Calculated properties

The reaction O-H* + SiH3Cl → O-SiH3* + HCl on amorphous HfO2 with 6.7 OH per nm² (1.19 nm² cell, gas at 10 Pa) was studied in transition-state theory on r2SCAN+rVV10 (remark: this method missed its lab check on sticking probabilities; a lower path may exist; one patch of a glass that a learned potential made; other bonds change too), where its log10 of the net rate per site in s⁻¹ at 150 °C, ignoring competing reactions equals -3.7, its log10 of the net rate per site in s⁻¹ at 250 °C, ignoring competing reactions equals -2.9, its log10 of the net rate per site in s⁻¹ at 350 °C, ignoring competing reactions equals -2.4 and its log10 of the net rate per site in s⁻¹ at 450 °C, ignoring competing reactions equals -2.0. Within transition-state theory on r2SCAN+rVV10, the reaction [C2H3O2]* + Mo(MeCp)(CO)2(NO) → [C2H3O2]Mo(MeCp)(CO)(NO)* + CO (Mo(MeCp)(CO)2(NO) = dicarbonyl(methylcyclopentadienyl)(nitrosyl)molybdenum) at a full inhibitor layer of acetic acid (bound by AcOH + OH* → C2H3O2* + H2O; 3.4 per nm²), less one molecule per cell, on amorphous SiO2 with 4.1 OH/nm² (1.45 nm² slab cell, gas phase at 10 Pa) (remark: not checked against measurements; from a constrained structure, not a true saddle; one patch of a glass that a learned potential made; the separated products may be too high; the slab has a lower form; with estimated vibrations) is found to have a log10 of the net rate per site in s⁻¹ at 150 °C, ignoring competing reactions of -12.5, a log10 of the net rate per site in s⁻¹ at 250 °C, ignoring competing reactions of -10.4 and a log10 of the net rate per site in s⁻¹ at 350 °C, ignoring competing reactions of -9.0. The reaction MoCl5 → MoCl4* + Cl* at a full inhibitor layer of pinacolborane (bound by HBpin → BC6H12O2* + ½ H2; 2.7 per nm²), less one molecule per cell, on bare tungsten(110) (1.48 nm² slab cell, gas phase at 10 Pa) was studied in transition-state theory on optB88-vdW//r2SCAN+rVV10 (remark: not checked against measurements; from a constrained structure, not a true saddle; other bonds change too; with estimated vibrations), where its log10 of the net rate per site in s⁻¹ at 250 °C, ignoring competing reactions equals 4.1, its log10 of the net rate per site in s⁻¹ at 400 °C, ignoring competing reactions equals 4.1 and its log10 of the net rate per site in s⁻¹ at 550 °C, ignoring competing reactions equals 4.0. The reaction [C6H6N]* + GaCl3 → Cl* + [C6H6N]GaCl2 at a full inhibitor layer of aniline (bound by aniline → C6H6N* + ½ H2; 4.5 per nm²) on pristine (100) surface of TiN (1.78 nm² slab cell, gas phase at 10 Pa) was studied in transition-state theory on rev-vdW-DF2//r2SCAN+rVV10 (remark: not checked against measurements; an unconfirmed saddle; its electronic state is in doubt; with estimated vibrations), where its log10 of the net rate per site in s⁻¹ at 150 °C, ignoring competing reactions equals -11.2, its log10 of the net rate per site in s⁻¹ at 250 °C, ignoring competing reactions equals -9.1 and its log10 of the net rate per site in s⁻¹ at 350 °C, ignoring competing reactions equals -7.7.